Computed values

## HgSnS3 in C2221
DD-RSH-CAM with spin-orbit coupling results
theoretical DD-RSH-CAM direct–fundamental gap difference E_g,dir − E_g: 0.00 eV

## Zn₂HgSe₃ in Cc
DD-RSH-CAM with spin-orbit coupling results
theoretical DD-RSH-CAM direct–fundamental gap difference E_g,dir − E_g: 0.00 eV